{"formula": "NbMnC", "sg": "I-4m2", "xc": "r²SCAN", "calculated bandgap energy [eV]": 0.00}